Simulation summary

Crystal  Symmetry  Functional  Result
C10H10Br2HgN6O2  P-1  r2SCAN+rVV10  Br quadrupolar coupling magnitude 235 MHz; highest zero-field quadrupole resonance frequency of the Br nuclei 122 MHz
monoclinic K₂Li₂NpS₄  C2/m, no. 12  r²SCAN  Li quadrupolar coupling magnitude 0.035 MHz; highest zero-field quadrupole resonance frequency of the Li nuclei 0.020 MHz
RbLiZnS2  I-4m2  r²SCAN  Li quadrupolar coupling magnitude 0.033 MHz; highest zero-field quadrupole resonance frequency of the Li nuclei 0.017 MHz; main component Vzz of the EFG tensor at Zn 2.05 ×10²¹ V/m²; (Vxx − Vyy)/Vzz at the Zn site 0.00; Zn quadrupolar coupling magnitude 6.05 MHz; highest zero-field quadrupole resonance frequency of the Zn nuclei 1.81 MHz
trigonal Ti₂TaSe₆  P-31m, no. 162  r2SCAN+rVV10  Ta quadrupolar coupling magnitude 1027 MHz; highest zero-field quadrupole resonance frequency of the Ta nuclei 220 MHz; main component Vzz of the EFG tensor at Se -2.95 ×10²¹ V/m²; (Vxx − Vyy)/Vzz at the Se site 0.56
Ti4Sn2CO  P-3m1  r²SCAN  O quadrupolar coupling magnitude 1.18 MHz; highest zero-field quadrupole resonance frequency of the O nuclei 0.354 MHz
orthorhombic SrGdCuSe₂S  Cmcm, no. 63  r²SCAN  Gd quadrupolar coupling magnitude 49.1 MHz; highest zero-field quadrupole resonance frequency of the Gd nuclei 28.0 MHz; main component Vzz of the EFG tensor at Cu -0.39 ×10²¹ V/m²; (Vxx − Vyy)/Vzz at the Cu site 0.16; Cu quadrupolar coupling magnitude 2.05 MHz; highest zero-field quadrupole resonance frequency of the Cu nuclei 1.03 MHz
rhombohedral ZnInAsTe  R3m, no. 160  r2SCAN+rVV10  In quadrupolar coupling magnitude 169 MHz; highest zero-field quadrupole resonance frequency of the In nuclei 28.2 MHz; main component Vzz of the EFG tensor at As -5.93 ×10²¹ V/m²; (Vxx − Vyy)/Vzz at the As site 0.00; As quadrupolar coupling magnitude 44.6 MHz; highest zero-field quadrupole resonance frequency of the As nuclei 22.3 MHz
tetragonal Sr₂MnMoO₆  I4/m, no. 87  r2SCAN+U  Mn quadrupolar coupling magnitude 2.59 MHz; highest zero-field quadrupole resonance frequency of the Mn nuclei 0.774 MHz; main component Vzz of the EFG tensor at Mo 2.24 ×10²¹ V/m²; (Vxx − Vyy)/Vzz at the Mo site 0.03; Mo quadrupolar coupling magnitude 1.19 MHz; highest zero-field quadrupole resonance frequency of the Mo nuclei 0.358 MHz
rhombohedral Sc₄CoRu₂Sn  R-3m, no. 166  r²SCAN  Ru quadrupolar coupling magnitude 9.91 MHz; highest zero-field quadrupole resonance frequency of the Ru nuclei 2.97 MHz; main component Vzz of the EFG tensor at Sn -0.90 ×10²¹ V/m²; (Vxx − Vyy)/Vzz at the Sn site 0.00
LiNbBr6  R-3  r2SCAN+rVV10  Nb quadrupolar coupling magnitude 2.02 MHz; highest zero-field quadrupole resonance frequency of the Nb nuclei 0.336 MHz; main component Vzz of the EFG tensor at Br 19.0 ×10²¹ V/m²; (Vxx − Vyy)/Vzz at the Br site 0.07; Br quadrupolar coupling magnitude 142 MHz; highest zero-field quadrupole resonance frequency of the Br nuclei 71.0 MHz
orthorhombic BaCoGa₂  Cmcm, no. 63  r²SCAN  Co quadrupolar coupling magnitude 24.7 MHz; highest zero-field quadrupole resonance frequency of the Co nuclei 5.04 MHz; main component Vzz of the EFG tensor at Ga 6.39 ×10²¹ V/m²; (Vxx − Vyy)/Vzz at the Ga site 0.50; Ga quadrupolar coupling magnitude 26.4 MHz; highest zero-field quadrupole resonance frequency of the Ga nuclei 13.8 MHz
tetragonal Co₂TaAl  P4/mmm, no. 123  r²SCAN  Ta quadrupolar coupling magnitude 723 MHz; highest zero-field quadrupole resonance frequency of the Ta nuclei 155 MHz; main component Vzz of the EFG tensor at Al -1.65 ×10²¹ V/m²; (Vxx − Vyy)/Vzz at the Al site 0.00; Al quadrupolar coupling magnitude 5.86 MHz; highest zero-field quadrupole resonance frequency of the Al nuclei 1.76 MHz
rhombohedral Na₂LiSbCl₆  R3, no. 146  r2SCAN+rVV10  Sb quadrupolar coupling magnitude 0.968 MHz; highest zero-field quadrupole resonance frequency of the Sb nuclei 0.290 MHz
rhombohedral La₂Co₃Ge  R-3m, no. 166  r²SCAN  Co quadrupolar coupling magnitude 32.9 MHz; highest zero-field quadrupole resonance frequency of the Co nuclei 6.55 MHz; main component Vzz of the EFG tensor at Ge 11.9 ×10²¹ V/m²; (Vxx − Vyy)/Vzz at the Ge site 0.00; Ge quadrupolar coupling magnitude 56.2 MHz; highest zero-field quadrupole resonance frequency of the Ge nuclei 9.36 MHz
hexagonal Cs₄RbKAs₂  P-6m2, no. 187  r2SCAN+rVV10  K quadrupolar coupling magnitude 6.00 MHz; highest zero-field quadrupole resonance frequency of the K nuclei 3.00 MHz
tetragonal Sc₂MgIn₂  P4/mbm, no. 127  r²SCAN  Mg quadrupolar coupling magnitude 3.86 MHz; highest zero-field quadrupole resonance frequency of the Mg nuclei 1.16 MHz; main component Vzz of the EFG tensor at In -5.62 ×10²¹ V/m²; (Vxx − Vyy)/Vzz at the In site 0.55; In quadrupolar coupling magnitude 105 MHz; highest zero-field quadrupole resonance frequency of the In nuclei 17.0 MHz
hexagonal CaScIn  P6₃/mmc, no. 194  r²SCAN  Sc quadrupolar coupling magnitude 6.80 MHz; highest zero-field quadrupole resonance frequency of the Sc nuclei 1.46 MHz; main component Vzz of the EFG tensor at In 7.75 ×10²¹ V/m²; (Vxx − Vyy)/Vzz at the In site 0.00; In quadrupolar coupling magnitude 145 MHz; highest zero-field quadrupole resonance frequency of the In nuclei 24.1 MHz
C3H10Mn2N2Se2  Cmc21  r2SCAN+rVV10  Mn quadrupolar coupling magnitude 17.0 MHz; highest zero-field quadrupole resonance frequency of the Mn nuclei 4.83 MHz; main component Vzz of the EFG tensor at Se 1.40 ×10²¹ V/m²; (Vxx − Vyy)/Vzz at the Se site 0.85
BaSrSnGe  Amm2  r²SCAN  Sr quadrupolar coupling magnitude 21.3 MHz; highest zero-field quadrupole resonance frequency of the Sr nuclei 3.26 MHz; main component Vzz of the EFG tensor at Sn -18.6 ×10²¹ V/m²; (Vxx − Vyy)/Vzz at the Sn site 0.76; main component Vzz of the EFG tensor at Ge -12.6 ×10²¹ V/m²; (Vxx − Vyy)/Vzz at the Ge site 0.44
tetragonal Nb₄AlSb₂  I4/mcm, no. 140  r²SCAN  Al quadrupolar coupling magnitude 3.19 MHz; highest zero-field quadrupole resonance frequency of the Al nuclei 0.956 MHz; main component Vzz of the EFG tensor at Sb 6.88 ×10²¹ V/m²; (Vxx − Vyy)/Vzz at the Sb site 0.46; Sb quadrupolar coupling magnitude 90.4 MHz; highest zero-field quadrupole resonance frequency of the Sb nuclei 26.1 MHz
orthorhombic Cs₂BeZrSe₄  Fddd, no. 70  r2SCAN+rVV10  Be quadrupolar coupling magnitude 0.097 MHz; highest zero-field quadrupole resonance frequency of the Be nuclei 0.049 MHz; main component Vzz of the EFG tensor at Zr -5.29 ×10²¹ V/m²; (Vxx − Vyy)/Vzz at the Zr site 0.19; Zr quadrupolar coupling magnitude 22.5 MHz; highest zero-field quadrupole resonance frequency of the Zr nuclei 6.71 MHz
tetragonal Ba₂Mg₄InSn₃  P-4m2, no. 115  r²SCAN  In quadrupolar coupling magnitude 367 MHz; highest zero-field quadrupole resonance frequency of the In nuclei 61.2 MHz
KClO4  Pnma  r²SCAN  Cl quadrupolar coupling magnitude 0.356 MHz; highest zero-field quadrupole resonance frequency of the Cl nuclei 0.193 MHz
Tl2MnScO6  P1  r²SCAN  Sc quadrupolar coupling magnitude 9.23 MHz; highest zero-field quadrupole resonance frequency of the Sc nuclei 1.94 MHz